According to PET-MAD-S 1.6 (machine-learned potential), Sn3Si2Ge5 [R3m] has a bulk elastic modulus of 57 GPa.

At the PBE+D3(BJ) level, AlGaSeTe [P3m1] shows a bulk elastic modulus of 29 GPa.

According to PET-OMAD-S (machine-learned potential), CuRu3 [P-6m2] has a bulk elastic modulus of 257 GPa.

According to PBE+D3(BJ), PtS3SeSn [Pm] has a bulk elastic modulus of 44 GPa.

According to MACE-MPA-0 (machine-learned potential), Ge5SiN8 [F-43m] has a bulk elastic modulus of 211 GPa.

According to PET-MAD-S 1.6 (machine-learned potential), Au3Bi2PtSn2 [P3m1] has a bulk elastic modulus of 82 GPa.

At the PET-OMat-S (machine-learned potential) level, Fe2CoNi [Cmcm] shows a bulk elastic modulus of 179 GPa.

According to PET-OMat-S (machine-learned potential), AlAsGa2InSb3 [Cm] has a bulk elastic modulus of 46 GPa.

According to DFT (PBEsol), CdZn3O4 [Amm2] has a bulk elastic modulus of 119 GPa.

At the PET-OMat-S (machine-learned potential) level, NTaV [P4/nmm] shows a bulk elastic modulus of 269 GPa.

At the DFT (PBE) level, MgO6Sn2Zn [R3] shows a bulk elastic modulus of 141 GPa.

According to PET-MAD-S 1.6 (machine-learned potential), HfN3TiZr [Imm2] has a bulk elastic modulus of 224 GPa.